The (100) surface of Mg2Cd3Te5 [Imm2] (6.9 Å film) was studied in HSE06, where its CBM depth below vacuum equals 3.3 eV.

The (010) surface of Sn2Pb2SeTe3 [C2/m] (t_film = 11.1 Å) was studied in HSE06, where its CBM depth below vacuum equals 4.2 eV.

The (11-20) surface of CaGeSeO6 [P312] (t_film = 4.9 Å) was studied in rVV10, where its CBM depth below vacuum equals 3.9 eV.

Within r2SCAN, the (100) surface of FeCa4O5 [I4/m] (t_film = 11.0 Å) is found to have a CBM depth below vacuum of 1.0 eV.